Computed values

amorphous InGaZnO4 (cooled at 270 K/ps), Ga atom (neighbours O at 1.82, 1.84, 1.85 and 1.87 Å; nearest metal In at 2.99 Å), defect-free, quenched sample 3 by DFT (r2SCAN) (remark: not checked against measurements; a learned potential made the glass) → ΔEB(Ga 1s, initial state) with respect to the pristine-film Ga average -0.14 eV
amorphous In-Ga-Zn oxide (In:Ga:Zn = 3:1:2), Ga atom (bonded to 5 O; 3.89 Å from the defect) at interstitial H (charge -1; as H on metal; nearest metals Ga at 1.8 Å, In at 1.8 Å, Zn at 2.9 Å, In at 3.0 Å and In at 3.3 Å) by DFT (r2SCAN) (remark: not checked against measurements; a learned potential made the glass; usually not the lowest form at this charge; without the cell's charged background, about 0.2 eV higher per unit of positive charge; with the core hole its sign may differ) → ΔEB(Ga 1s, initial state) with respect to the pristine-film Ga average 0.08 eV, Ga 1s binding energy shift in the initial-state approximation, relative to the same atom without the defect -0.04 eV
amorphous ternary oxide containing gallium and zinc in a mole ratio of 5 to 1, Ga atom (bonded to 5 O; 3.35 Å from the defect) at an O vacancy (charge 0; the missing O was bonded to 3 Ga; nearest metals Ga at 1.4 Å, Ga at 1.5 Å, Ga at 2.1 Å, Ga at 3.2 Å and Ga at 3.3 Å) by DFT (r2SCAN) (remark: not checked against measurements; a learned potential made the glass; with the core hole its sign may differ) → ΔEB(Ga 1s, initial state) with respect to the pristine-film Ga average -0.15 eV, Ga 1s binding energy shift in the initial-state approximation, relative to the same atom without the defect -0.03 eV
amorphous indium gallium zinc oxide with an atomic ratio of In:Ga:Zn = 2:1:1, Ga atom (bonded to 4 O; 3.83 Å from the defect) at interstitial H (charge +1; as a hydroxyl; nearest metals In at 2.4 Å, In at 2.5 Å, Ga at 2.6 Å, In at 2.8 Å and In at 3.0 Å) by DFT (r2SCAN) (remark: not checked against measurements; a learned potential made the glass; without the cell's charged background, about 0.2 eV higher per unit of positive charge; with the core hole its sign may differ) → ΔEB(Ga 1s, initial state) with respect to the pristine-film Ga average 0.30 eV, Ga 1s binding energy shift in the initial-state approximation, relative to the same atom without the defect 0.06 eV
amorphous ternary oxide containing indium and gallium in a mole ratio of 2 to 1, Ga atom (bonded to 4 O; 3.44 Å from the defect) at an O vacancy (charge +2; the missing O was bonded to 3 In and 1 Ga; nearest metals In at 2.1 Å, Ga at 2.1 Å, In at 2.4 Å, In at 2.7 Å and Ga at 3.1 Å) by DFT (r2SCAN) (remark: not checked against measurements; a learned potential made the glass; without the cell's charged background, about 0.2 eV higher per unit of positive charge; with the core hole its sign may differ) → ΔEB(Ga 1s, initial state) with respect to the pristine-film Ga average 0.32 eV, Ga 1s binding energy shift in the initial-state approximation, relative to the same atom without the defect 0.18 eV
amorphous Ga2O3 (a-Ga2O3), Ga atom (bonded to 4 O; 3.81 Å from the defect) at an O vacancy holding one H (charge +1; as H on metal; the missing O was bonded to 3 Ga; nearest metals Ga at 1.8 Å, Ga at 1.8 Å, Ga at 2.6 Å, Ga at 3.1 Å and Ga at 3.4 Å) by DFT (r2SCAN) (remark: not checked against measurements; a learned potential made the glass; without the cell's charged background, about 0.2 eV higher per unit of positive charge; with the core hole its sign may differ) → ΔEB(Ga 1s, initial state) with respect to the pristine-film Ga average 0.15 eV, Ga 1s binding energy shift in the initial-state approximation, relative to the same atom without the defect 0.05 eV
amorphous indium gallium zinc oxide with an atomic ratio of In:Ga:Zn = 1:2:1, Ga atom (bonded to 5 O; 3.03 Å from the defect) at interstitial H (charge +1; as a hydroxyl; nearest metals Ga at 2.5 Å, In at 2.7 Å, Zn at 2.7 Å, In at 2.9 Å and Ga at 2.9 Å) by DFT (r2SCAN) (remark: not checked against measurements; a learned potential made the glass; without the cell's charged background, about 0.2 eV higher per unit of positive charge; with the core hole its sign may differ) → ΔEB(Ga 1s, initial state) with respect to the pristine-film Ga average -0.12 eV, Ga 1s binding energy shift in the initial-state approximation, relative to the same atom without the defect -0.06 eV
amorphous indium gallium zinc oxide with an atomic ratio of In:Ga:Zn = 4:1:1, Ga atom (bonded to 5 O; 3.44 Å from the defect) at an O vacancy holding one H (charge +1; as H on metal; the missing O was bonded to 3 In and 1 Zn; nearest metals In at 2.0 Å, In at 2.2 Å, Zn at 2.3 Å, In at 2.4 Å and Zn at 3.2 Å) by DFT (r2SCAN) (remark: not checked against measurements; a learned potential made the glass; without the cell's charged background, about 0.2 eV higher per unit of positive charge; with the core hole its sign may differ) → ΔEB(Ga 1s, initial state) with respect to the pristine-film Ga average 0.10 eV, Ga 1s binding energy shift in the initial-state approximation, relative to the same atom without the defect 0.12 eV
amorphous In-Ga-Zn oxide (In:Ga:Zn = 5:1:6), Ga atom (bonded to 4 O; 3.99 Å from the defect) at an O vacancy (charge 0; the missing O was bonded to 2 In and 1 Ga; nearest metals Ga at 1.5 Å, In at 1.8 Å, Zn at 3.2 Å, In at 3.3 Å and Zn at 3.4 Å) by DFT (r2SCAN) (remark: not checked against measurements; a learned potential made the glass; includes a lasting rearrangement of the glass; with the core hole its sign may differ) → ΔEB(Ga 1s, initial state) with respect to the pristine-film Ga average 0.02 eV, Ga 1s binding energy shift in the initial-state approximation, relative to the same atom without the defect -0.18 eV
amorphous In-Ga-Zn oxide (In:Ga:Zn = 2:1:2), Ga atom (bonded to 6 O; 3.96 Å from the defect) at an O vacancy (charge 0; the missing O was bonded to 1 In and 2 Ga; nearest metals Ga at 1.2 Å, In at 1.9 Å, Ga at 2.1 Å, Ga at 3.3 Å and Zn at 3.4 Å) by DFT (r2SCAN) (remark: not checked against measurements; a learned potential made the glass; it may ionize in a larger cell; with the core hole its sign may differ) → ΔEB(Ga 1s, initial state) with respect to the pristine-film Ga average -0.01 eV, Ga 1s binding energy shift in the initial-state approximation, relative to the same atom without the defect 0.09 eV
amorphous ternary oxide containing indium and gallium in a mole ratio of 1 to 5, Ga atom (bonded to 4 O; 3.79 Å from the defect) at an O vacancy (charge 0; the missing O was bonded to 3 Ga; nearest metals Ga at 1.5 Å, Ga at 1.8 Å, Ga at 2.1 Å, Ga at 3.2 Å and Ga at 3.5 Å) by DFT (r2SCAN) (remark: not checked against measurements; a learned potential made the glass; with the core hole its sign may differ) → ΔEB(Ga 1s, initial state) with respect to the pristine-film Ga average -0.04 eV, Ga 1s binding energy shift in the initial-state approximation, relative to the same atom without the defect 0.02 eV
amorphous ternary oxide containing indium and gallium in a mole ratio of 1 to 1, Ga atom (bonded to 4 O; 3.15 Å from the defect) at an O vacancy holding one H (charge +1; as H on metal; the missing O was bonded to 3 In; nearest metals In at 2.0 Å, In at 2.1 Å, In at 2.5 Å, Ga at 3.2 Å and In at 3.5 Å) by DFT (r2SCAN) (remark: not checked against measurements; a learned potential made the glass; without the cell's charged background, about 0.2 eV higher per unit of positive charge; with the core hole its sign may differ) → ΔEB(Ga 1s, initial state) with respect to the pristine-film Ga average 0.32 eV, Ga 1s binding energy shift in the initial-state approximation, relative to the same atom without the defect 0.07 eV
amorphous indium gallium zinc oxide with an atomic ratio of In:Ga:Zn = 5:1:3, Ga atom (neighbours O at 1.93, 1.93, 1.99 and 2.03 Å; H at 1.66 Å; nearest metal Zn at 3.12 Å; 1.66 Å from the defect) at an O vacancy holding two H (charge 0; as two H on metals; the missing O was bonded to 3 In and 1 Ga; nearest metals Ga at 1.9 Å, In at 2.3 Å, In at 2.3 Å, In at 2.4 Å and In at 3.5 Å) by DFT (r2SCAN) (remark: not checked against measurements; a learned potential made the glass; with the core hole its sign may differ) → ΔEB(Ga 1s, initial state) with respect to the pristine-film Ga average 0.38 eV, Ga 1s binding energy shift in the initial-state approximation, relative to the same atom without the defect 0.32 eV
amorphous indium gallium zinc oxide with an atomic ratio of In:Ga:Zn = 2:3:1, Ga atom (neighbours O at 1.87, 1.89, 1.92 and 2.00 Å; H at 1.68 Å; nearest metal Ga at 2.94 Å; 1.68 Å from the defect) at an O vacancy holding two H (charge +2; as one H on metal and a hydroxyl; the missing O was bonded to 1 In and 2 Ga; nearest metals Ga at 2.0 Å, In at 2.0 Å, Ga at 2.5 Å, Zn at 3.5 Å and Ga at 3.5 Å) by DFT (r2SCAN) (remark: not checked against measurements; a learned potential made the glass; without the cell's charged background, about 0.2 eV higher per unit of positive charge; with the core hole its sign may differ) → ΔEB(Ga 1s, initial state) with respect to the pristine-film Ga average -0.02 eV, Ga 1s binding energy shift in the initial-state approximation, relative to the same atom without the defect 0.45 eV
amorphous ternary oxide containing indium and gallium in a mole ratio of 1 to 2, Ga atom (bonded to 5 O; 3.48 Å from the defect) at an O vacancy holding one H (charge +1; as H on metal; the missing O was bonded to 1 In and 2 Ga; nearest metals Ga at 1.9 Å, Ga at 2.0 Å, In at 2.3 Å, In at 3.3 Å and Ga at 3.5 Å) by DFT (r2SCAN) (remark: not checked against measurements; a learned potential made the glass; without the cell's charged background, about 0.2 eV higher per unit of positive charge; with the core hole its sign may differ) → ΔEB(Ga 1s, initial state) with respect to the pristine-film Ga average 0.22 eV, Ga 1s binding energy shift in the initial-state approximation, relative to the same atom without the defect 0.03 eV
amorphous indium gallium zinc oxide with an atomic ratio of In:Ga:Zn = 1:1:2, Ga atom (bonded to 4 O; 2.64 Å from the defect) at an O vacancy holding one H (charge +1; as H on metal; the missing O was bonded to 1 Ga and 2 Zn; nearest metals Zn at 1.7 Å, Zn at 1.8 Å, Ga at 2.6 Å, Zn at 3.1 Å and Ga at 3.2 Å) by DFT (r2SCAN) (remark: not checked against measurements; a learned potential made the glass; without the cell's charged background, about 0.2 eV higher per unit of positive charge; with the core hole its sign may differ) → ΔEB(Ga 1s, initial state) with respect to the pristine-film Ga average 0.25 eV, Ga 1s binding energy shift in the initial-state approximation, relative to the same atom without the defect 0.52 eV